Task: estimate the PBEsol result for Ga2BAs2Sb [Imm2].
Answer: longitudinal sound velocity vl (polycrystalline) 5.159 km/s, transverse elastic wave velocity in the polycrystal 3.073 km/s and Debye temperature derived from elastic moduli 367.8 K

Task: estimate the PET-OMAD-S (machine-learned potential) result for cubic gallium(III) antimonide.
Answer: longitudinal sound velocity vl (polycrystalline) 3.861 km/s, transverse elastic wave velocity in the polycrystal 2.172 km/s and Debye temperature derived from elastic moduli 235.5 K
Measurements on it find a longitudinal speed of sound of 4.3 km/s, a transverse speed of sound of 2.52 km/s and a Debye temperature of 265 K (bulk value).

Task: estimate the PBEsol result for Zr₄Si₇Ge [Cm].
Answer: longitudinal sound velocity vl (polycrystalline) 7.064 km/s, transverse elastic wave velocity in the polycrystal 4.317 km/s and Debye temperature derived from elastic moduli 557.7 K

Task: estimate the PET-OMat-S (machine-learned potential) result for the cesium rubidium arsenide CsRb₂As [Fm-3m].
Answer: longitudinal sound velocity vl (polycrystalline) 2.245 km/s, transverse elastic wave velocity in the polycrystal 1.184 km/s and Debye temperature derived from elastic moduli 113.9 K

Task: estimate the MACE-MPA-0 (machine-learned potential) result for intermetallic CuNi₃In₄ [Im-3m].
Answer: longitudinal sound velocity vl (polycrystalline) 3.970 km/s, transverse elastic wave velocity in the polycrystal 1.724 km/s and Debye temperature derived from elastic moduli 230.3 K

Task: estimate the PBEsol result for the calcium gallium germanide Ca₂Ga₃Ge [Cm].
Answer: longitudinal sound velocity vl (polycrystalline) 4.459 km/s, transverse elastic wave velocity in the polycrystal 2.535 km/s and Debye temperature derived from elastic moduli 305.7 K

Q: What does PET-OMat-S (machine-learned potential) give for the zinc nickel phosphide ZnNiP [F-43m]?
A: The longitudinal sound velocity vl (polycrystalline) is 5.000 km/s, the transverse elastic wave velocity in the polycrystal is 2.158 km/s and the Debye temperature derived from elastic moduli is 301.4 K.

Task: estimate the MACE-MPA-0 (machine-learned potential) result for ScZrSi4 [F-43m].
Answer: longitudinal sound velocity vl (polycrystalline) 5.618 km/s, transverse elastic wave velocity in the polycrystal 2.253 km/s and Debye temperature derived from elastic moduli 303.1 K

Task: estimate the PET-OMAD-S (machine-learned potential) result for intermetallic HfCu₂Zn [Fm-3m].
Answer: longitudinal sound velocity vl (polycrystalline) 4.076 km/s, transverse elastic wave velocity in the polycrystal 1.818 km/s and Debye temperature derived from elastic moduli 252.8 K

Task: estimate the SevenNet-l3i5 (machine-learned potential) result for intermetallic CrCu₃ [Pm-3m] (remark: not the ground state).
Answer: longitudinal sound velocity vl (polycrystalline) 4.626 km/s, transverse elastic wave velocity in the polycrystal 2.145 km/s and Debye temperature derived from elastic moduli 309.9 K

Task: estimate the EAM (force field) result for intermetallic TaCuCo₄ [F-43m].
Answer: longitudinal sound velocity vl (polycrystalline) 4.875 km/s, transverse elastic wave velocity in the polycrystal 2.452 km/s and Debye temperature derived from elastic moduli 353.9 K

Q: What does PBEsol give for the palladium aluminum gallium oxide Pd₃Al₂GaO₆ [C2/m]?
A: The longitudinal sound velocity vl (polycrystalline) is 6.751 km/s, the transverse elastic wave velocity in the polycrystal is 3.609 km/s and the Debye temperature derived from elastic moduli is 546.3 K.

Q: What does PBEsol give for Ba3Pb3Sr2Ta4O18 [P-6]?
A: The longitudinal sound velocity vl (polycrystalline) is 3.993 km/s, the transverse elastic wave velocity in the polycrystal is 1.778 km/s and the Debye temperature derived from elastic moduli is 236.9 K.

Task: estimate the PBEsol result for BeZn₂STeSe [C2].
Answer: longitudinal sound velocity vl (polycrystalline) 4.723 km/s, transverse elastic wave velocity in the polycrystal 2.576 km/s and Debye temperature derived from elastic moduli 309.7 K

Task: estimate the PBEsol result for Si₂Te₃S [C2].
Answer: longitudinal sound velocity vl (polycrystalline) 2.779 km/s, transverse elastic wave velocity in the polycrystal 1.642 km/s and Debye temperature derived from elastic moduli 174.7 K

Q: What does SevenNet-l3i5 (machine-learned potential) give for intermetallic PtPd₆Au [Fm-3m]?
A: The longitudinal sound velocity vl (polycrystalline) is 4.236 km/s, the transverse elastic wave velocity in the polycrystal is 1.942 km/s and the Debye temperature derived from elastic moduli is 260.1 K.